Simulation summary

Q: What does EAM (force field) give for Co₇Pd₃ [P6̄m2, #187]?
A: The polycrystalline shear modulus in the Voigt-Reuss-Hill approximation is 56.83 GPa, the Hill Young's modulus E_H is 153.8 GPa, the c11 is 260.7 GPa, the c12 is 155.3 GPa, the c13 is 117.7 GPa and the c33 is 273.4 GPa.